{"formula": "amorphous InGaZnO4 of low density (5.24 g/cm³)", "case": "O atom (of a hydroxyl; neighbours Ga at 1.86 Å (which has 4 O), Zn at 1.92 Å (4 O); H at 0.982 Å; 0.98 Å from the defect) at interstitial H (charge +1; as a hydroxyl; nearest metals Ga at 2.4 Å, Zn at 2.4 Å, In at 3.1 Å, Ga at 3.3 Å and Ga at 3.3 Å), 1 eV broadening, energy scale calibrated to ZnO's measured peak", "xc": "LAK with a full core hole on r2SCAN geometries", "remark": "such values missed their lab check; a learned potential made the glass", "leading-edge position of the O K-edge XAS at σ_abs = 0.25 Mb [eV]": 534.24, "O K-edge XAS centroid (528–548 eV) [eV]": 539.32, "O K-edge NEXAFS peak position (1st of 2) [eV]": 537.0, "position of the 2nd of 2 oxygen K-edge absorption peaks [eV]": 546.3}
{"formula": "a-Ga-Zn-O (cation ratio Ga:Zn = 2:1)", "case": "O atom (neighbours Ga at 1.79 Å (which has 4 O), Ga at 1.82 Å (4 O), Zn at 2.10 Å (5 O); 3.01 Å from the defect) at an O vacancy (charge +2; the missing O was bonded to 3 Ga; nearest metals Ga at 2.0 Å, Ga at 2.5 Å, Ga at 3.1 Å, Ga at 3.5 Å and Ga at 3.5 Å), broadening of 1 eV, energy axis shifted so the ZnO peak matches experiment", "xc": "r2SCAN with half a core hole", "remark": "such values missed their lab check; a learned potential made the glass", "leading-edge position of the O K-edge XAS at σ_abs = 0.25 Mb [eV]": 532.42, "O K-edge XAS centroid (528–548 eV) [eV]": 539.09, "O K-edge NEXAFS peak position (1st of 3) [eV]": 535.8, "position of the 2nd of 3 oxygen K-edge absorption peaks [eV]": 539.5, "photon energy at the 3rd of 3 O K-edge absorption maxima [eV]": 544.8}
{"formula": "amorphous In-Ga-Zn oxide (In:Ga:Zn = 1:1:4)", "case": "O atom (neighbours Zn at 1.99 Å (which has 4 O), Zn at 2.07 Å (3 O), In at 2.11 Å (5 O), In at 2.22 Å (6 O); 3.22 Å from the defect) at an O vacancy (charge 0; the missing O was bonded to 4 Zn; nearest metals Zn at 1.6 Å, Zn at 1.7 Å, Zn at 1.8 Å, Zn at 1.8 Å and Ga at 3.5 Å), 1 eV broadening, energy scale calibrated to ZnO's measured peak", "xc": "r2SCAN with half a core hole", "remark": "such values missed their lab check; a learned potential made the glass", "leading-edge position of the O K-edge XAS at σ_abs = 0.25 Mb [eV]": 531.46, "O K-edge XAS centroid (528–548 eV) [eV]": 538.62, "O K-edge NEXAFS peak position (1st of 4) [eV]": 533.1, "position of the 2nd of 4 oxygen K-edge absorption peaks [eV]": 535.8, "photon energy at the 3rd of 4 O K-edge absorption maxima [eV]": 540.2, "energy of the 4th of 4 peaks in the oxygen K-edge X-ray absorption spectrum [eV]": 542.4}
{"formula": "a-Ga-Zn-O (cation ratio Ga:Zn = 1:1)", "case": "random O atom, in the absence of defects", "xc": "r2SCAN with a full core hole", "remark": "such values missed their lab check; a learned potential made the glass", "mean O K-edge absorption onset over the 5 sites bonded to 3 Ga (cross-section threshold 0.25 Mb, 1 eV broadening, calibrated to the measured ZnO peak) [eV]": 532.77, "O K-edge XANES onset at 0.25 Mb (mean of the 12 sites with 1 Ga and 2 Zn nearest neighbours, broadened by 1 eV, energy scale aligned to the measured ZnO peak) [eV]": 532.21, "O K-edge XANES onset at 0.25 Mb (mean of the 12 sites with 1 Ga and 3 Zn nearest neighbours, broadened by 1 eV, energy scale aligned to the measured ZnO peak) [eV]": 532.45, "mean O K-edge centroid energy for 64 sites (528–548 eV window, 1 eV broadening, calibrated against the experimental ZnO peak) [eV]": 538.70, "spectral centre of mass of the O K-edge absorption (528 to 548 eV, 1 eV smearing, calibrated using the measured peak of ZnO, minimum among 64 sites) [eV]": 538.20, "max E_centroid across 64 sites for O K-edge XAS (528–548 eV, 1 eV broadening, calibrated on the measured ZnO peak) [eV]": 539.29}
{"formula": "a-In-Zn-O (cation ratio In:Zn = 5:1)", "case": "O atom (of a hydroxyl; neighbours In at 2.27 Å (which has 5 O), In at 2.39 Å (6 O), In at 2.43 Å (6 O); H at 0.976 Å; 0.98 Å from the defect) at interstitial H (charge +1; as a hydroxyl; nearest metals In at 2.4 Å, In at 2.5 Å, In at 2.6 Å, In at 2.8 Å and In at 3.3 Å), broadening of 1 eV, energy axis shifted so the ZnO peak matches experiment", "xc": "r2SCAN with half a core hole", "remark": "such values missed their lab check; a learned potential made the glass", "leading-edge position of the O K-edge XAS at σ_abs = 0.25 Mb [eV]": 532.86, "O K-edge XAS centroid (528–548 eV) [eV]": 539.33, "O K-edge NEXAFS peak position (1st of 2) [eV]": 534.5, "position of the 2nd of 2 oxygen K-edge absorption peaks [eV]": 538.9}